Computed values

Crystal & Space group & System & Functional & Remark & Result \\
\hline
Sc₄AlN₅ & Immm & (010)-oriented surface, film thickness 6.7 Å & LAK & doubtful: it includes the strain energy of another functional's geometry & γ_surf 1.2 J/m^2 \\
beta-trisilicon tetranitride & - & Al replacing Si (AlSi), 1 of 12 replaced & PBE0 & - & calculated E_gap (HOMO-LUMO) 0.000 eV \\
BaSrCuO2Br & R3m & (11-20) surface, 8.2 Å film & DFT-LDA & - & average nearest-neighbor distance ⟨dNN⟩ 2.175 angstrom; slab thickness d between the centres of the outermost atoms 6.375 angstrom; smallest interatomic separation 1.759 angstrom \\
NbW & Cmmm & (100)-oriented surface, film thickness 6.4 Å & DFT (PBEsol) & - & WF 4.0 eV \\